K2Nb2MoO9 (potassium niobium molybdenum oxide) (space group Cm, No. 8)
functional: r2SCAN
mass density: 4.44 g/cm^3
cohesive energy E_c: 5.83 eV per atom

intermetallic LuScFe3Co (space group R3m, No. 160)
functional: r2SCAN
mass density: 8.25 g/cm^3
ΔE vs. competing phases: 2 meV/atom
cohesive energy E_c: 4.72 eV per atom
DOS(E_F): 0.29 per eV per atom